[PBEsol] TiOF2 (Cmmm), at the lattice parameters of NbOF2: bulk modulus K = 75 GPa
[PBEsol] MoLi2Se4 (Fd-3m): bulk modulus K = 32 GPa
[MACE-MPA-0 (machine-learned potential)] SnBa2As2 (Immm): bulk modulus K = 38 GPa
[PET-OMat-S (machine-learned potential)] RhTa3 (Cmcm): bulk modulus K = 201 GPa
[SevenNet-0 (machine-learned potential)] Pb7S3Se3Te (R3m): bulk modulus K = 44 GPa
[r²SCAN] BaSbTe2F (P4/mmm): bulk modulus K = 48 GPa
[PBEsol] AlNb2 (I4/mmm): bulk modulus K = 160 GPa
[r²SCAN] InCu6V (P4/mmm), at the lattice parameters of VPd6In: bulk modulus K = 57 GPa
[MACE-MPA-0 (machine-learned potential)] Ta5Rh (C2/m): bulk modulus K = 241 GPa
[HISS] Nb3In (P4/mmm): bulk modulus K = 163 GPa
[PBEsol] Sc4CAs2 (I4/mmm), at the lattice parameters of Sc4CSb2: bulk modulus K = 50 GPa
[PBEsol] Ba4Au2AsP (P2/m): bulk modulus K = 29 GPa
[PET-OMat-S (machine-learned potential)] In2Co2AgAu (P3m1): bulk modulus K = 101 GPa
[PET-OMat-S+D3(BJ) (machine-learned potential)] CdAgCuSiSe2Te2 (Aem2): bulk modulus K = 54 GPa
[MACE-MPA-0+D3(BJ) (machine-learned potential)] Pd2TiO6 (P-31m): bulk modulus K = 198 GPa
[r²SCAN] L12 Ir3Zr (Pm-3m), under 2 GPa: bulk modulus K = 299 GPa
[PET-MAD-S 1.6 (machine-learned potential)] Cu2WTi3 (P4/mmm): bulk modulus K = 135 GPa
[optPBE-vdW] LiAgC2 (P-6m2): bulk modulus K = 41 GPa
[r²SCAN] ordered Si0.5Ge0.5O2 (Cmmm) (remark: doubtful: two programs disagree under PBEsol): bulk modulus K = 282 GPa
[r²SCAN] rock-salt TaC: bulk modulus K = 341 GPa; vs measured: bulk modulus 283 GPa (rock salt, single crystal, from measured single-crystal elastic constants)
[r²SCAN] CrTiSb (Pnma) (remark: doubtful): bulk modulus K = 93 GPa
[r²SCAN] Ni5Co (P-62m): bulk modulus K = 224 GPa
[SevenNet-0 (machine-learned potential)] CaPbSeS (P4mm): bulk modulus K = 49 GPa
[PET-MAD-S 1.6 (machine-learned potential)] Hg3HfSe2Br6 (P21/c): bulk modulus K = 19 GPa